Calculated properties

Calculations on S on the Si sublattice at the coincidence-site interface of B20 CoSi(001) and O-terminated α-quartz SiO₂(0001) (most stable site, one solute atom per 1.54 nm², matched at 8:7 surface cells, rotated by 0°, SiO2 strained by 2.9% and 1.8%) with r2SCAN (remark: an idealized interface, with no sites tried inside the SiO2; the partner has distorted; the host has moments that may be an artifact; the interface was relaxed in a higher electronic state) yield a shortest S-Co distance from the solute of 2.15 Å, a shortest S-Si distance from the solute of 2.56 Å, a shortest S-O distance from the solute of 2.82 Å, a Bader charge of the S solute of -0.61 e, a Hirshfeld magnetic moment of the S solute of 0.00 μB and a Voronoi volume of the S solute of 15.8 Å³.

Calculations on S substituting for Co at the coincidence interface of B20 CoSi(001) with two sheets of graphene (most stable site, one solute atom per 0.77 nm², matched at 4:15 surface cells, rotated by 15°, graphene strained by 0.8% and -3%) with r2SCAN+rVV10 (remark: an idealized interface, with no sites tried inside the graphene; may not be fully relaxed; the host has moments that may be an artifact; the interface was relaxed in a higher electronic state) yield a shortest S-Co distance from the solute of 2.19 Å, a shortest S-Si distance from the solute of 2.22 Å, a shortest S-C distance from the solute of 2.83 Å, a Bader charge of the S solute of -1.13 e and a Voronoi volume of the S solute of 18.4 Å³.

Calculations on sulfur substituting for cobalt at the Σ3 (112)[1-10] symmetric tilt grain boundary in fluorite CoSi₂ (most stable site, one solute atom per 1.04 nm²) with r2SCAN yield a shortest S-Co distance from the solute of 2.22 Å, a shortest S-Si distance from the solute of 2.37 Å, a Bader charge of the S solute of -1.37 e and a Voronoi volume of the S solute of 12.9 Å³.

Calculations on an atom of sulfur in place of silicon at the coincidence boundary between Si-terminated (111) CoSi₂ and N-terminated (0001) TaN of the WC structure type (most stable site, one solute atom per 0.86 nm², matched at 7:12 surface cells, rotated by 10.9°, TaN strained by -2.2% and -2.2%) with r2SCAN (remark: an idealized interface, with no sites tried inside the TaN; a lower structure may exist; the clean interface may be only metastable) yield a shortest S-Co distance from the solute of 2.15 Å, a shortest S-Si distance from the solute of 2.56 Å, a Bader charge of the S solute of -0.71 e and a Voronoi volume of the S solute of 13.5 Å³.

Calculations on S substituting for Si at the coincidence interface of B20 CoSi(001) with Ru(0001) (most stable site, one solute atom per 0.96 nm², matched at 5:15 surface cells, rotated by 11.6°, Ru strained by 2.5% and -1.4%) with r2SCAN (remark: an idealized interface, with no sites tried inside the Ru; the host has moments that may be an artifact; the interface was relaxed in a higher electronic state) yield a shortest S-Co distance from the solute of 2.19 Å, a shortest S-Ru distance from the solute of 2.26 Å, a shortest S-Si distance from the solute of 2.70 Å, a Bader charge of the S solute of -0.67 e and a Voronoi volume of the S solute of 11.1 Å³.